First-principles data

[DFT (r2SCAN)] AlPtMgLi (F-43m, cubic), (210)-oriented surface: E_surf = 1.31 J m⁻²